HSE06-D3(BJ)//r2SCAN+rVV10 with a CCSD(T) cluster correction gives the reaction Si-H* + AlH3(NMe3) → Si-AlH2(NMe3)* + H2 (ligand exchange on a hydrogen-ended surface) on Si(100)-2×1 fully terminated by H–Si–Si–H dimers (1.18 nm² cell) (remark: not checked against measurements) a binding energy of the reactant to the surface (negative if bound) of -0.49 eV, an overall reaction energy ΔE (isolated reactants → isolated products) of -0.59 eV and a relative energy of the adsorbed product state before desorption (separated reactants = 0) of -0.51 eV.
ωB97M-V//r2SCAN+rVV10 gives the reaction O-H* + SbI3 → O-SbI2* + HI (first ligand exchange) on α-cristobalite SiO₂(101) with 4.9 single Si-OH groups per nm² (1.63 nm² cell) (remark: not checked against measurements) an E_ads of the unreacted molecule (negative = bound) of -0.82 eV, a reaction energy ΔE, separated reactants → separated products of 0.34 eV, a reaction energy from separated reactants to separated products, best site found of 0.10 eV, an energy change from separated reactants to products still adsorbed on the surface of -0.01 eV and an E_des of the gaseous product of 0.35 eV.
RPBE//r2SCAN+rVV10 predicts that the ligand transfer F* + Zn(C2H5)2 → C2H5* + ZnF(C2H5), which hands C2H5 to the added Zr atom (originally bonded to 6 F) on (100) surface of β-ZrF₄ with one ZrF₄ unit added (1.54 nm² cell) (remark: not checked against measurements) has an adsorption energy E_ads prior to reaction, with negative values for exothermic adsorption of 0.34 eV, a reaction energy with products still adsorbed, relative to the separated reactants of 0.69 eV and an overall reaction energy for the lowest-energy surface structure found, separated reactants to separated products of 1.04 eV.
ωB97M-V//r2SCAN+rVV10 gives the reaction N-H* + V(NMe2)4 → N-V(NMe2)3* + HNMe2 (first ligand exchange) on NH₂/NH-terminated β-Si₃N₄(0001) (6.0 NH₂ nm⁻², 6.0 NH nm⁻²) (1.50 nm² cell) (remark: not checked against measurements) an E_ads of the unreacted molecule (negative = bound) of -0.70 eV, a reaction energy ΔE, separated reactants → separated products of -0.20 eV, a reaction energy from separated reactants to separated products, best site found of -0.33 eV and an energy change from separated reactants to products still adsorbed on the surface of 0.51 eV.
rev-vdW-DF2//r2SCAN+rVV10 gives the etch step (*Ge)2(*SiH)Ge• + Cl2(g) → (*Ge)2(*SiH)GeCl + Cl(g) (the dangling bond taking Cl from Cl2) on (100)-oriented Si₀.₅Ge₀.₅ with a 2×1 surface whose dimer atoms each carry one H (1.22 nm² cell) (remark: not checked against measurements; one random arrangement of the alloy; without the halogen atom's spin-orbit coupling) an adsorption energy ΔE_ads of the unreacted species (more negative = more strongly bound) of -0.33 eV.
rev-vdW-DF2//r2SCAN+rVV10 predicts that the reaction H2O → OH* + H* (dissociative adsorption) on clean (100) surface of MgO (1.41 nm² cell) (remark: not checked against measurements) has an E_ads of the unreacted molecule (negative = bound) of -0.54 eV.
ωB97M-V//r2SCAN+rVV10 with a CCSD(T) cluster correction gives the reaction S-H* + ZnEt2 → S-ZnEt* + C2H6 (first ligand exchange) on Ge(100)-(2×1) with one SH and one H per dimer, all SH on the same side of the dimer row (1.28 nm² cell) (remark: not checked against measurements) an E_ads of the unreacted molecule (negative = bound) of -0.69 eV, a reaction energy ΔE, separated reactants → separated products of -1.74 eV, an energy change from separated reactants to products still adsorbed on the surface of -2.01 eV and an E_des of the gaseous product of 0.27 eV.
r2SCAN+rVV10 gives the etch step CHF3(g) → CF2 (near the surface, with no covalent bond to it) + F (on 1 Al) + H (on 1 O) (CHF3 breaking its C-F bond) on clean a-Al₂O₃ surface (1.11 nm² cell) (remark: not checked against measurements; one patch of a glass that a learned potential made) an adsorption energy ΔE_ads of the unreacted species (more negative = more strongly bound) of -0.65 eV and a reaction energy from separated reactants to product of -0.32 eV.
HSE06-D3(BJ)//r2SCAN+rVV10 gives the ligand transfer F* + HBr → Br* + HF, which hands Br to a top Al atom (originally bonded to 6 F) on sixfold-coordinated site on the α-AlF₃ (011̄2) surface (1.92 nm² cell) (remark: not checked against measurements) an adsorption energy E_ads prior to reaction, with negative values for exothermic adsorption of -0.92 eV, an overall reaction energy, separated reactants to separated products of 0.24 eV, a reaction energy with products still adsorbed, relative to the separated reactants of -1.14 eV and a desorption energy (E_des) of the gas-phase product of 1.37 eV.
RPBE//r2SCAN+rVV10 predicts that the reaction PH3(g) + Cl* → PH2* + HCl(g) (exchange with a surface group; the molecule's H atom bonds to the surface group's Cl atom, and the rest of the molecule stays on the surface) at a surface Ga atom on GaAs (110) surface, otherwise clean (a neighbouring As bears H, 1.35 nm² cell) (remark: not checked against measurements) has an E_ads of the unreacted molecule (negative = bound) of -0.34 eV, a reaction energy ΔE, separated reactants → separated products of 1.03 eV, an energy change from separated reactants to products still adsorbed on the surface of 0.97 eV and an E_des of the gaseous product of 0.06 eV.
RPBE//r2SCAN+rVV10 predicts that the ligand transfer Cl* + Hdmae → dmae* + HCl (dmae = 2-dimethylaminoethoxide), which hands dmae to a top Cu atom (originally bonded to 3 Cl) on CuCl(110) slab (1.60 nm² cell) (remark: not checked against measurements; other bonds change too; the whole slab distorted, so it may not be the real surface) has an adsorption energy E_ads prior to reaction, with negative values for exothermic adsorption of 0.26 eV.
r2SCAN+rVV10 gives the reaction O-H* + MoCl5 → O-MoCl4* + HCl (first ligand exchange) on hydroxylated monoclinic HfO2(-111), with 2.3 terminal OH and 2.3 bridging OH per nm² (1.31 nm² cell) (remark: not checked against measurements; other bonds change too) an E_ads of the unreacted molecule (negative = bound) of -3.06 eV.
HSE06-D3(BJ)//r2SCAN+rVV10 predicts that the reaction AlCl3(g) → AlCl2* + Cl* (dissociative adsorption; AlCl2 goes to the N atom and Cl to the Al atom) at two bonded surface atoms (bare Al and bare N) on bare (112̄0) face of AlN (1.07 nm² cell) (remark: not checked against measurements) has a binding energy of the reactant to the surface (negative if bound) of -4.10 eV and a reaction energy relative to the separated reactants of -2.93 eV.
HSE06-D3(BJ)//r2SCAN+rVV10 gives the reaction SiH2Cl2(g) → SiHCl2* + H* (dissociative adsorption; SiHCl2 goes to the Sb atom and H to the Si atom) at the two atoms of one dimer (bare Si and bare Sb) on clean Si(001)-(2×1) (2.36 nm² cell) (remark: not checked against measurements; a bare dimer is flat rather than buckled in some state) an E_ads of the unreacted molecule (negative = bound) of -0.66 eV and a best-site reaction energy, separated reactants to product (best of the sites found) of -1.07 eV.
HSE06-D3(BJ)//r2SCAN+rVV10 gives the reaction H2(g) + CH3* → H* + CH4(g) (exchange with a surface group; the molecule's H atom bonds to the surface group's C atom, and the rest of the molecule stays on the surface) at a surface In atom on InAs (110) surface, otherwise clean (a neighbouring As bears H, 1.57 nm² cell) (remark: not checked against measurements) an E_ads of the unreacted molecule (negative = bound) of -0.12 eV, a reaction energy ΔE, separated reactants → separated products of -0.09 eV, an energy change from separated reactants to products still adsorbed on the surface of -0.36 eV and an E_des of the gaseous product of 0.27 eV.
r2SCAN+rVV10 predicts that the reaction O-H* + GaMe3 → O-GaMe2* + CH4 (first ligand exchange) on amorphous InGaZnO4 with 6.9 OH per nm² (1.16 nm² cell) (remark: not checked against measurements; one patch of a glass that a learned potential made) has a binding energy of the reactant to the surface (negative if bound) of -1.33 eV, an overall reaction energy ΔE (isolated reactants → isolated products) of -2.08 eV, a relative energy of the adsorbed product state before desorption (separated reactants = 0) of -2.36 eV and a desorption energy E_des of the gaseous product of 0.29 eV.
r2SCAN+rVV10 predicts that the reaction ZnEt2 → ZnEt* + Et* (dissociative adsorption) on clean w-ZnO(101̄0) (1.34 nm² cell) (remark: not checked against measurements) has an E_ads of the unreacted molecule (negative = bound) of -1.80 eV, a reaction energy relative to the separated reactants of -1.78 eV and a best-site reaction energy, separated reactants to product (best of the sites found) of -1.83 eV.
RPBE//r2SCAN+rVV10 predicts that the reaction Ga(C2H5)3(g) + NH2* → NH(Ga(C2H5)2)* + C2H6(g) (exchange with a surface group; the two bonds swap partners) at a surface In atom on InN (101̄0) surface, otherwise clean (a neighbouring N bears H, 1.61 nm² cell) (remark: not checked against measurements; the surface rearranged as it relaxed) has an E_ads of the unreacted molecule (negative = bound) of -0.28 eV.